Crystal & Theory & Remark & Rate constant k_hop(25 °C) per path, easiest direction [s⁻¹] & Rate constant k_hop(100 °C) per path, easiest direction [s⁻¹] & Rate constant k_hop(250 °C) per path, easiest direction [s⁻¹] & Rate constant k_hop(400 °C) per path, easiest direction [s⁻¹] \\
\hline
a single Ti adatom on W(110) & transition-state theory on RPBE with r²SCAN+rVV10's prefactor & the same calculation in r2SCAN+rVV10 missed its lab check on barriers & 33000 & 1.3e+06 & 8.8e+07 & 9.1e+08 \\
a single Ag adatom on Cu(100) & transition-state theory on PBEsol with r²SCAN+rVV10's prefactor & the same calculation in r2SCAN+rVV10 missed its lab check on barriers & 44000 & 1.6e+06 & 9.2e+07 & 8.8e+08 \\
a single Mo adatom on Ru(0001) with a quarter monolayer of N & transition-state theory on RPBE & not checked against measurements; the added element's arrangement is assumed; the prefactor is assumed, and may be tenfold off & 5.5 & 1800 & 1.5e+06 & 6.4e+07 \\